Calculated properties

| Crystal | Space group | Method | Mean atomic volume [Å3/atom] |
|---|---|---|---|
| NaGeIO6 | P312, trigonal | DFT (r2SCAN) | 12.5 |